First-principles data

Task: estimate the r²SCAN result for ScYO3 (space group R-3, #148) (fixed ScInO3 cell).
Answer: calculated direct band gap 5.276 eV

Q: What does r2SCANh give for Ge2SeSO6 (space group Pm, #6)?
A: The calculated direct band gap is 3.928 eV.